{"compound": "clean (100)-oriented TiN surface", "system": "surface Ti atom (bonded to 5 N, and to Cl of the adsorbate; 0.1 Å above the adsorbate-free surface's top heavy atom; one of 2 alike) beside reacted SOCl2 (split into OS (on Ti) and 2 × Cl (on Ti)), coverage = 0.86/nm2", "method": "PBEsol ΔSCF on r2SCAN+rVV10 geometries", "remark": "its lab check passed, but had no case like this; its calibration, in a metal, may not carry over; other products may be lower", "Ti 2p3/2 binding energy (referenced to the Fermi level, calibrated to one measured line) [eV]": 455.25}